Calculated properties

When the band of the O-H stretch of hydrogen-bonded OH bonded to Si (the lower in wavenumber of 2 such; one mode per cell) at the reacting site after the step O-H* + SiPh(OMe)3 → O-SiPh(OMe)2* + MeOH on (101) surface of α-cristobalite SiO₂ with 4.9 Q³ silanols/nm² (cell area 1.6 nm²) is calculated with rev-vdW-DF2 (remark: such values missed their lab check in r2SCAN+rVV10; the product may have lower forms), the wave number (harmonic) is 3212 cm-1.